[r2SCAN] Mg2NbN3 [C2/c, No. 15]: formation energy from the elements = -1.2 eV/atom
[r2SCAN] Hf2NiP [P2_1/m, No. 11], (111) surface, spin polarization neglected: work function = 3.9 eV